compound; space group; system; functional; remark; result
monoclinic La₂Pt₆Pd₂P; No. 8; -; r²SCAN; -; DOS within ~0.4 eV of EF 0.433 states/eV per atom
tetragonal FeCo₃Al₄; No. 123; Ir substituting for Co (site 2 of 2), 1 of 12 replaced; GGA-PBEsol; -; "DOS within ~0.4 eV of EF 0.588 states/eV per atom; spin polarisation near the Fermi level -19.00 %; largest local spin magnetic moment μ_spin 0.575 Bohr magnetons"
MgZrAuAg; F-43m; neutral Ag-on-Mg antisite, 32-atom cell; r²SCAN; -; DOS within ~0.4 eV of EF 0.483 states/eV per atom
YSc2Al; P4/mmm; La substituting for Y, 1 in 8; GGA-PBEsol; -; DOS within ~0.4 eV of EF 1.184 states/eV per atom
PdNb2S6; C2/m; neutral H interstitial, 27-atom cell; r²SCAN; -; DOS within ~0.4 eV of EF 0.168 states/eV per atom
Ca3LaAl8; R3m; -; r2SCAN+SOC; -; DOS within ~0.4 eV of EF 0.480 states/eV per atom
hexagonal HfPdGe; No. 186; neutral Hf vacancy defect, periodic cell with 36 atoms; GGA-PBEsol; -; DOS within ~0.4 eV of EF 0.411 states/eV per atom
ZrSiGe; Pm; -; GGA-PBEsol; -; "DOS within ~0.4 eV of EF 0.300 states/eV per atom; polycrystalline shear modulus in the Voigt-Reuss-Hill approximation 91.02 GPa; Hill Young's modulus EH 220.2 GPa; mixing enthalpy with respect to Cmcm ZrSi₂ and Cmcm ZrGe₂ 15.78 meV/atom; Poisson's ratio from the Hill-averaged bulk and shear moduli 0.210; longitudinal sound velocity vl (polycrystalline) 6.301 km s⁻¹"
orthorhombic MgInBi; No. 62; -; r2SCAN+SOC; -; DOS within ~0.4 eV of EF 0.242 states/eV per atom
monoclinic Sr₂Rh₂Ga₃; No. 12; Cu substituting for Rh, 1 of 8 replaced; GGA-PBEsol; -; DOS within ~0.4 eV of EF 0.459 states/eV per atom
BaTeSe2; P4mm; Bi substituting for Se, 12.5% Bi; GGA-PBEsol; doubtful; DOS within ~0.4 eV of EF 0.295 states/eV per atom
Hf2Cr3Si; P63/mmc; Ge substituting for Si, 16.7% Ge; r2SCAN+SOC; -; DOS within ~0.4 eV of EF 0.876 states/eV per atom
rhombohedral In₆Al₇; No. 166; Hg substituting for In (16-fold site), 1 of 24 replaced; HSE06; doubtful; DOS within ~0.4 eV of EF 0.361 states/eV per atom
orthorhombic Ir₂Ni₅Ga; No. 69; Zn substituting for Ga, 1 of 4 replaced; r2SCAN+SOC; -; DOS within ~0.4 eV of EF 1.244 states/eV per atom
monoclinic ZrTiSiGe; No. 6; neutral Si vacancy defect (next to 2 Ge, 3 Ti and 4 Zr), periodic cell with 32 atoms; r²SCAN; -; DOS within ~0.4 eV of EF 0.509 states/eV per atom
tetragonal Hf₄ZrCN₄; No. 107; S substituting for N (site 1 of 4), 1 of 20 replaced; GGA-PBEsol; -; DOS within ~0.4 eV of EF 0.265 states/eV per atom
W2TiMoSi4; Pmm2; Zr substituting for W (site 3 of 4), 1 in 8; r²SCAN; -; DOS within ~0.4 eV of EF 0.454 states/eV per atom
tetragonal ScPd₇P₂; No. 139; Co substituting for Pd (10-fold site), 1 of 35 replaced; r²SCAN; -; DOS within ~0.4 eV of EF 0.362 states/eV per atom
tetragonal Al₈Si; No. 139; Cd substituting for Al (next to 10 Al and 2 Si), 1 of 64 replaced; HSE06; -; DOS within ~0.4 eV of EF 0.362 states/eV per atom
monoclinic InGa₃N₂Sb₂; No. 5; -; LDA; -; DOS within ~0.4 eV of EF 0.171 states/eV per atom
orthorhombic BaCd₂; No. 74; -; r²SCAN; -; DOS within ~0.4 eV of EF 0.748 states/eV per atom
CaMg8Y3; P3m1; Ti substituting for Y (next to 3 Ca, 12 Mg and 1 Y), 1 in 9; GGA-PBEsol; -; "DOS within ~0.4 eV of EF 1.010 states/eV per atom; spin polarisation near the Fermi level 5.51 %; largest local spin magnetic moment μ_spin 1.836 Bohr magnetons"
rhombohedral Co₃PtPd; No. 160; neutral Pd-on-Pt antisite, periodic cell with 35 atoms; r2SCAN+rVV10; -; "DOS within ~0.4 eV of EF 0.893 states/eV per atom; spin polarisation near the Fermi level -67.45 %; total spin moment per cell 44.47 Bohr magnetons; largest local spin magnetic moment μ_spin 2.118 Bohr magnetons"
tetragonal Y₂SiSe; No. 123; -; HSE06; -; DOS within ~0.4 eV of EF 0.175 states/eV per atom
trigonal NbFe₈Al₃; No. 156; -; MS-B86bl; -; "DOS within ~0.4 eV of EF 0.743 states/eV per atom; spin polarisation near the Fermi level -2.38 %; largest local spin magnetic moment μ_spin 2.083 Bohr magnetons"
tetragonal AuAgIn; No. 107; Mg substituting for In, Mg doping level: 20%; optB88-vdW; -; DOS within ~0.4 eV of EF 0.289 states/eV per atom
tetragonal Ti₃Mo₂Ni; No. 123; Cr substituting for Mo, 1 of 8 replaced; r²SCAN; -; "DOS within ~0.4 eV of EF 0.984 states/eV per atom; spin polarisation near the Fermi level -2.73 %; total spin moment per cell 2.73 Bohr magnetons; largest local spin magnetic moment μ_spin 2.878 Bohr magnetons"
tetragonal MoGe₂; -; Au substituting for Ge, 1 of 18 replaced; optB88-vdW; -; DOS within ~0.4 eV of EF 0.392 states/eV per atom
monoclinic La₆GeSe₅; No. 12; -; GGA-PBEsol; -; DOS within ~0.4 eV of EF 0.509 states/eV per atom
orthorhombic MoVSe₄; No. 51; -; rev-vdW-DF2; -; DOS within ~0.4 eV of EF 0.610 states/eV per atom
trigonal In₃As₂Sb; No. 164; neutral As-on-In antisite (next to 6 As), periodic cell with 24 atoms; r²SCAN; -; DOS within ~0.4 eV of EF 0.402 states/eV per atom
orthorhombic Pt₅Zn₆; No. 71; neutral Zn vacancy defect (13-fold site), periodic cell with 33 atoms; HSE06; -; DOS within ~0.4 eV of EF 0.201 states/eV per atom